Computed values

1. TiWIrCu (P4mm, tetragonal): RPBE D(E) averaged from about 0.2 eV below to about 0.2 eV above EF 0.799 states/eV per atom, Fermi-surface average of vF 2.157 10⁵ m/s
2. ordered ZnSe0.5Te0.5 (R3m, rhombohedral): PBE V/N 26.6 Å³/atom
3. Ruddlesden–Popper Sr2FeO3F, (001) biaxial strain, ε = +1%: PBEsol maximum site-projected spin moment 3.318 μB
4. LiBr (I4/mmm, tetragonal), constrained to the LiCl lattice: r2SCAN+rVV10 calculated minimum direct energy gap 5.568 eV [expt.: unstrained LiBr (NaCl structure, Fm-3m): band gap 7.6 eV]
5. CuH (P6_3mc, hexagonal): r²SCAN calculated bandgap energy 0.80 eV
6. PbSnI4, sheet: SCAN ionisation energy 6.33 eV
7. PtNi3Si4 (Pm, monoclinic), -1.5% biaxial strain parallel to (001), zero out-of-plane strain: PBE D(E) averaged from about 0.2 eV below to about 0.2 eV above EF 0.265 states/eV per atom
8. B1 ZrC: r2SCAN+rVV10 VRH Poisson's ratio 0.201, longitudinal wave velocity of the polycrystalline aggregate 8.424 km s⁻¹, transverse elastic wave velocity in the polycrystal 5.154 km s⁻¹, Debye temperature derived from elastic moduli 720.0 K [expt.: Poisson's ratio 0.192, longitudinal speed of sound 8.24 km/s (298 K), Debye temperature 700 K (from elastic constants, per gram-atom of alloy)]
9. Fe3Co6GeSi2 (P-3m1, trigonal): PBE D(E) averaged from about 0.4 eV below to about 0.4 eV above EF 0.626 states/eV per atom, DOS spin polarization near EF -40.35 %, maximum site-projected spin moment 2.969 μB
10. La2Ag4CaCd (P4/mmm, tetragonal): PBE V/N 25.3 Å³/atom
11. Li2AuZnCd4 (R3m, rhombohedral): PBE V/N 18.5 Å³/atom
12. FeCo2Ni (C2/m, monoclinic): PBE V/N 11.2 Å³/atom